Formula; Functional; Remark; Standard deviation over sites of the Fermi level, counted upwards from the conduction band minimum, at which the ion takes two electrons and parts into a neutral O vacancy and a distant ion (charge +1) [eV]
Cl on O's site in amorphous Ga2O3; HSE06 (relaxed in HSE06); "a learned potential made the glass; not checked against measurements"; 0.16
Cl_O defect in a-In-Ga-Zn-O with a cation ratio of In:Ga:Zn = 1:1:4; DD-PBE0; "a learned potential made the glass; not checked against measurements; the sites that gave a value needn't be typical"; 0.19